DFT results

When Ti2ZrN3 in C2/m, #12 is calculated with r2SCAN meta-GGA, the elastic shear modulus is 173 GPa and the Young modulus is 428 GPa.
When ScAg6LuSb4S12 in R3, #146 is calculated with r2SCAN+rVV10, the ρ_calc is 4.75 g/cm3, the decomposition energy (negative if stable) is 70 meV atom⁻¹ and the energy of cohesion is 3.76 eV per atom.
When Zr2Sm2O5SeS in I4mm, #107 is calculated with r2SCAN meta-GGA (remark: 4f levels left out), the calculated bandgap is 2.4 eV.
When Rb8Zn4Ge4O17 in P21, #4 is calculated with r2SCAN meta-GGA, the ρ_calc is 4.63 g/cm3, the decomposition energy (negative if stable) is 27 meV atom⁻¹ and the energy of cohesion is 4.06 eV per atom.
We ran r2SCAN+rVV10 on Hf4Ta12InSe7 in P4mm and found that its ρ_calc is 12.73 g/cm3, its decomposition energy (negative if stable) is 95 meV atom⁻¹, its energy of cohesion is 6.79 eV per atom and its electronic DOS g(EF) is 0.43 per eV per atom.
When AlIrW in F-43m, #216 is calculated with r2SCAN meta-GGA, the E_form is -0.4 eV per atom.
When AcRhO3 in Pnma is calculated with HSE06 hybrid DFT, the calculated Eg (direct) is 1.95 eV and the calculated band-gap energy (incl. SOC) is 1.92 eV.
We ran r2SCAN meta-GGA on Al2ZnCa2Si3 in P3m1, #156 and found that its E_form is -0.4 eV per atom.
When Ga6CoSr in P4/mmm, #123 is calculated with r2SCAN meta-GGA, the atomic volume is 18 A^3/atom.
When Cu2Bi2Se5 in P3m1, #156 (spin-paired calculation) is calculated with r2SCAN+rVV10, the E_form is -0.3 eV per atom.
We ran r2SCAN+rVV10 on MoSn3Hg4Ag8Te8Se8 in C2, #5 and found that its ρ_calc is 6.56 g/cm3, its decomposition energy (negative if stable) is 105 meV atom⁻¹ and its energy of cohesion is 2.86 eV per atom.
Experimentally, ZnCu2SiS4 (phase not stated) has an optical gap of 3.25 eV (300 K, unpolarized, absorption). When ZnCu2SiS4 in P21/c, #14 (spin-paired calculation) is calculated with HSE06 hybrid DFT, the calculated bandgap is 3.0 eV.
When PtRhNi2 in P4/mmm, #123 is calculated with r2SCAN meta-GGA, the E_form is -0.1 eV per atom.
We ran r2SCAN meta-GGA on Au3W8Ti4 in I4mm, #107 and found that its compression modulus is 227 GPa.
When HgBe4Te5 in P-4m2 is calculated with r2SCAN+rVV10, the atomic volume is 25 A^3/atom.
We ran r2SCAN meta-GGA on CeThTi6O16 in Cm and found that its high-frequency dielectric constant ε∞ is 5.80, its wavenumber of the lowest optical phonon at the Γ point is 51 1/cm and its highest zone-centre phonon wavenumber with the longitudinal-optical (LO) correction is 904 1/cm.